H-terminated Si(110) except at the reaction site, reaction B2H6(g) → BH3* + BH3(g) (dissociative adsorption) at two bonded surface atoms (bare Si and bare Si), surface cell area 1.25 nm² by HSE06-D3(BJ)//r²SCAN+rVV10 with a ωB97M-V cluster correction (remark: not checked against measurements) -> energy of adsorption before reaction, with negative values for bound states -0.36 eV, energy of reaction between isolated reactants and isolated products 0.18 eV
low-quartz SiO2 (0001) surface covered with geminal silanols at 9.7 OH groups per nm², etch step (*O)2SiF2 + COF2(g) → (*O)SiF3 + *OCOF (COF2 breaking the Si-O back bond), 1.44 nm² supercell by HSE06-D3(BJ)//r²SCAN+rVV10 with a ωB97M-V cluster correction (remark: not checked against measurements) -> energy change on adsorption of the intact reactant (negative if bound) -0.36 eV, product energy minus the sum of the isolated reactant energies 0.75 eV